PBEsol on HSE06 geometries predicts that a Si-for-N substitution in 2H-aluminium nitride (charge +2, spin 3/2, about C3v symmetry, nucleus: Al with 4 N at 1.86 to 2.11 Å, 1 Si at 2.42 Å and 3 Al at 2.61 Å, 2.42 Å from the atom with the most spin) has a quadrupole coupling eQVzz/h of ²⁷Al of 11.4 MHz and a net spin on the atom (in its Voronoi cell) of 0.073 electrons.